DFT results

- otherwise bare Si(001)-2×1 surface with a full top layer of As atoms, neutral Te atom on Si's site, 2.36 nm² surface cell: r2SCAN+rVV10 (remark: includes a rearrangement of the surface) mean Te–host bond length at a layer-3 site under a dimer row 2.56 Å, mean host–Te bond length for substitutional Te in the fourth atomic layer between the dimer rows 2.63 Å